Simulation summary

ZnPt3O6 (Cmmm), temperature: 300
functional: Boltzmann equation in PET-MAD, on a structure that the potential relaxed and DFT didn't
MLIP-BTE ⟨κ_lat⟩ at 300 K: 23.46 W/(m·K)
lattice thermal conductivity along the most conductive direction at 300 K from the Boltzmann transport equation with a machine-learned potential: 32.06 W/(m·K)
lowest directional lattice thermal conductivity at 300 K from the Boltzmann transport equation with a machine-learning interatomic potential: 16.43 W/(m·K)
κph anisotropy ratio (max/min, 300 K, MLFF + BTE): 1.95
average lattice thermal conductivity without isotope scattering at 300 K from the Boltzmann transport equation with a machine-learned interatomic potential: 23.90 W/(m·K)
mean ratio of phonon linewidth to phonon frequency at 300 K from the Boltzmann equation with MLIP force constants: 1.30 %

Mo2Si2P5 (R3m)
functional: r²SCAN+D4
theoretical density: 4.25 g/cc
signed distance to the hull of all other phases (positive above): 21 meV/atom
density of states at the Fermi energy: 0.10 per eV per atom

wurtsalt ZrZnN2 (P3m1), (01-12) slab
functional: r2SCAN
surface energy: 1.42 J/m^2

Ga2Cu2Se3S (C2)
functional: r2SCAN
net magnetization: 0.00 μB/atom